Compound, System, Functional, Remark, avg. effective CN of La, Mean distance from La to its bonded neighbours [Å], Average atoms-in-molecules (AIM) charge on lanthanum [e], Minimum separation d_min between lanthanum and hydrogen atoms [Å], avg. bond-vector change (far from dopants) [Å]
a free-standing (-111) film of 6 cation layers cut from monoclinic (P21/c) HfO2, "bare, doped with 1 La for Hf and 1 interstitial H per 44 Å² cell, dopants in the middle layers", r²SCAN+rVV10, not checked against measurements, 6.7, 2.358, 2.14, 3.83, 0.03